Task: estimate the LDA result for Co3Pd [P6_3/mmc] (ferromagnetically ordered) (remark: doubtful: it includes the strain energy of another functional's geometry).
Answer: formation enthalpy 0.07 eV/atom

Q: What does r²SCAN+SOC give for AuPAs [P213]?
A: The formation enthalpy is 0.00 eV/atom.

Task: estimate the PBEsol+SOC result for CuInSTe [R3m] (remark: doubtful: it includes the strain energy of another functional's geometry).
Answer: formation enthalpy -0.28 eV/atom

Q: What does PBEsol+D3 give for C8H14O6Se2 [P-1]?
A: The formation enthalpy is -0.46 eV/atom.

Q: What does r²SCAN give for B4NAsSb2 [P3m1]?
A: The formation enthalpy is 0.54 eV/atom.

Task: estimate the GGA-PBEsol result for Cd5CrNi2O8 [P4/mmm].
Answer: formation enthalpy -0.89 eV/atom

Q: What does SCAN give for ScZrTaO6 [P4_2nm] (remark: doubtful: it includes the strain energy of another functional's geometry)?
A: The formation enthalpy is -3.59 eV/atom.

Task: estimate the r²SCAN result for CaZnV2O7 [C2].
Answer: formation enthalpy -2.61 eV/atom

Q: What does HSE06 give for CaHfCl6 [R-3]?
A: The formation enthalpy is -2.18 eV/atom.

Task: estimate the SOGGA result for Mo3InC2 [P6_3/mmc].
Answer: formation enthalpy -0.04 eV/atom

Task: estimate the TPSS result for Mg3Au2Zn [Cmmm] (remark: doubtful: it includes the strain energy of another functional's geometry).
Answer: formation enthalpy -0.42 eV/atom

Q: What does LDA give for NpGa6 [P4/mmm]?
A: The formation enthalpy is 0.84 eV/atom.

Q: What does GGA-PBEsol give for WVS2Se2 [P-6m2] (remark: doubtful: it includes the strain energy of another functional's geometry)?
A: The formation enthalpy is -0.77 eV/atom.

Task: estimate the PET-OMAD-S (machine-learned potential) result for ordered Ge0.75Sn0.25S0.75Te0.25 [Amm2].
Answer: formation enthalpy -0.23 eV/atom

Q: What does r²SCAN+SOC give for MgMo5Te8 [F-43m]?
A: The formation enthalpy is 0.06 eV/atom.

Task: estimate the PET-OMAD-S (machine-learned potential) result for ordered In0.8Al0.2P0.2As0.8 [Imm2].
Answer: formation enthalpy -0.24 eV/atom

Q: What does GGA-PBEsol give for BaAuSn [P6_3/mmc]?
A: The formation enthalpy is -0.69 eV/atom.

Q: What does r²SCAN give for Ru5RhAl6 [Cmmm]?
A: The formation enthalpy is -0.82 eV/atom.

Task: estimate the GGA-PBEsol result for BaBiCuS3 [Cmcm].
Answer: formation enthalpy -0.99 eV/atom

Q: What does SOGGA give for Cd5MgSe4Te2 [P3m1]?
A: The formation enthalpy is -0.54 eV/atom.

Q: What does SevenNet-l3i5 (machine-learned potential) give for BeCd5O6 [P3m1]?
A: The formation enthalpy is -1.12 eV/atom.

Q: What does LDA give for BaGe2As2 [P4_2mc] (remark: doubtful: it includes the strain energy of another functional's geometry)?
A: The formation enthalpy is -0.52 eV/atom.

Q: What does PET-OMat-S (machine-learned potential) give for CdPb4S3Se2 [I4/mmm]?
A: The formation enthalpy is -0.52 eV/atom.

Task: estimate the revTPSS result for RbKSc2As2O [I4mm] (remark: doubtful: it includes the strain energy of another functional's geometry).
Answer: formation enthalpy -1.55 eV/atom

Task: estimate the MACE-MPA-0 (machine-learned potential) result for Mg2La2Sb2N [I4/mmm].
Answer: formation enthalpy -1.05 eV/atom

Q: What does LDA give for Y3Fe2Au [P4/mmm] (remark: doubtful: it includes the strain energy of another functional's geometry)?
A: The formation enthalpy is -0.15 eV/atom.

Q: What does HSE06 give for SrYFe2O5 [P4/mmm]?
A: The formation enthalpy is -2.46 eV/atom.

Q: What does rVV10 give for C2H4Bi4 [Cc]?
A: The formation enthalpy is 0.27 eV/atom.

Task: estimate the r²SCAN-L result for TeS2 [P2_12_12_1] (remark: doubtful: it includes the strain energy of another functional's geometry).
Answer: formation enthalpy 0.13 eV/atom

Q: What does r²SCAN give for Zn3Hg2Se5 [R3m]?
A: The formation enthalpy is -0.57 eV/atom.

Q: What does PET-MAD-S 1.6 (machine-learned potential) give for Ba3Hg4Ge2 [C2/m]?
A: The formation enthalpy is -0.58 eV/atom.

Q: What does rVV10 give for SnTaSTe3 [P3m1]?
A: The formation enthalpy is -0.25 eV/atom.